crystal & space group & method & result \\
\hline
La$_{8}$Ga$_{7}$RhO$_{24}$ & P$\bar{1}$ & DFT-HSE06 & density 7.30 g/cm³; energy above competing phases 12 meV/atom \\
NaSr$_{8}$Mn$_{15}$Sb$_{16}$ & Cm & r2SCAN+rVV10 & density 5.18 g/cm³; energy above competing phases 16 meV/atom; cohesive energy 3.49 eV/atom; states at Fermi level 0.15 per eV per atom \\